First-principles data

1. In4GaP4As(100) (space group I-4m2, no. 119), 8.2 Å thick layer: PBEsol+D3 theoretical band gap 1.11 eV
2. RhSn4 (space group C2/m, no. 12): HSEsol density of states within about 0.4 eV of the Fermi energy 0.321 states/eV per atom
3. Sc3Pd12Sn (space group P4/mmm), neutral Pd vacancy (site 5 of 5), 32-atom cell, from the pure elements: DFT-PBEsol ΔEf 1.55 eV
4. Mg3CdGe2 (space group Pn-3m, no. 224): DFT-r2SCAN mass per unit volume 4.188 g/cm³, average nearest-neighbor distance 2.771 Å, length of lattice vector a 6.400 Å, average distance from Mg to its 4 nearest neighbors 2.771 Å, average distance from Cd to its 4 nearest neighbors 2.771 Å
5. Rb2KTcO4 (space group I-4), (100) surface, 6.3 Å film: WC ionization energy 2.22 eV
6. CoTi2S4(010) (space group C2/m, no. 12), 6.6 Å thick layer: DFT-PBEsol vacuum work function 4.89 eV
7. MgSnCoF6(11-20) (space group P312, no. 149), 8.0 Å thick layer: PBEsol+DMFT highest long-lived on-site d-electron moment in the paramagnetic (PM) phase 2.940 μ_B, highest instantaneous on-site magnetic moment of the d electrons 2.952 μ_B
8. InSb3Se2Te4 (space group Pm): HSE06+D3 average distance from Se to its 3 nearest neighbors 2.772 Å